crystal	symmetry	system	functional	remark	result
unsaturated As bond with As, Ga and In back-bonds, one each, near the interface of Al2O3 on As-terminated In0.5Ga0.5As(001)	-	1.3 Å into the In0.5Ga0.5As from interface 1, the upper As-terminated (001) face of In0.5Ga0.5As against Al2O3, total charge -1, reaction: As-H + H in a bond of the channel → bare As + H2	HISS	one path at one site in one model; an end point may not be fully relaxed; may include a change elsewhere in the stack; the products have a lower arrangement; not checked against measurements	reverse reaction barrier 0.55 eV
V_O plus 2 N replacing 2 neighboring O, near the a-HfO2/a-In2O3 heterointerface	-	6.5 angstroms inside the In2O3 (amorphous) from interface 1	HSE06	one site in one model; involves a charge at which two N have bonded as N2 or its anion; the defect moves or rebonds away from this site	integrated spin density in charge state +6 0.00 μ_B
cobalt disilicide	Fm-3m, no. 225	Ta_i–v_Co, in a hole beside the vacant site	RPBE	not checked against measurements; probably only metastable against splitting into two defects	formation energy relative to that of off-center Ta on Co's site -0.38 eV; E_f − E_f,min for Ta sites, Co-rich limit bounded by zero native defect formation energy 1.57 eV; E_f − E_f,min for Ta sites, Si-rich limit bounded by zero native defect formation energy 0.61 eV; formation energy above that of the most favorable Ta site, for chemical potentials at the middle of their allowed range 1.06 eV
TiO2 (amorphous)	-	one triplet O2 molecule, at one cell's bottleneck, in a ring of 4 Ti and 4 O atoms, centred 1.95 Å from the nearest atom of the undisturbed glass, closest contact O to Ti 2.26 Å	transition-state theory on r2SCAN+rVV10	not checked against measurements; a learned potential made the glass; bonds of the glass change; the search can miss sites where the gas takes an electron or reacts; the gas is partly an ion, which semilocal DFT favours; a lower path may be missing; uncertain by an order of magnitude or more; a real film may be far more permeable	log10 permeability coefficient (mol m⁻¹ s⁻¹ Pa⁻¹) for that cell at 25 °C, dilute gas -69.8; log10 permeability coefficient (mol m⁻¹ s⁻¹ Pa⁻¹) for that cell at 200 °C, dilute gas -49.8; log10 permeability coefficient (mol m⁻¹ s⁻¹ Pa⁻¹) for that cell at 400 °C, dilute gas -39.6
orthorhombic Hf0.5Zr0.5O2 between TiN(111) electrodes with 5.6 more O per nm²	-	Ti atom (bonded to 3 N at 1.98 to 2.11 Å, 2 O at 2.15 to 2.17 Å and 1 Cl at 2.35 Å; bonded to the added Cl; in the electrode's outer plane that the polarization points towards) at Cl on O's site (1.5 Å into the orthorhombic Hf0.5Zr0.5O2 from the electrode's outer plane that the polarization points towards) in a stack	LAK ΔSCF on r2SCAN geometries	atoms' shifts narrowly missed their lab check; one small model of the interface; the oxide has a head-to-head domain wall	XPS binding-energy shift of Ti 2p from the same atom's defect-free value -0.38 eV
pentatungsten trisilicide	I4/mcm, no. 140	W_i	r²SCAN	this method missed its lab check on diffusion in compounds; its lowest form is W on Si's site plus Si interstitial; a lower path may exist; the path runs obliquely to this direction	in-plane migration energy Em (⊥ c) 2.02 eV; activation energy for diffusion in the basal plane (formation + migration), stoichiometric crystal at 300 °C 7.28 eV; diffusion barrier within the basal plane with the lowest metastable state along the pathway as the energy zero 1.84 eV; energy of the saddle point for in-plane (basal) diffusion above the unreconstructed defect configuration 1.29 eV
TiAlN2	I41/amd	Cl trapped at a vacancy of Al, Cl next to 6 N and 3 Ti and 1 Al, one Ti atom moved from its own site to a site of Al	r²SCAN	-	minimum Cl-N distance 2.18 angstrom; minimum Cl-Ti distance 2.38 angstrom; minimum Cl-Al distance 2.69 angstrom; off-center displacement of Cl from the vacancy at the nearest ideal Ti site 0.56 angstrom
isolated Ni adatom on fully H-terminated diamond(111), one H per top C atom	-	-	PBEsol	the same calculation in r2SCAN+rVV10 missed its lab check on metal adatoms; it has partly or wholly broken a bond of the surface	atomic adsorption energy with respect to the isolated atom (negative means binding) -1.539 eV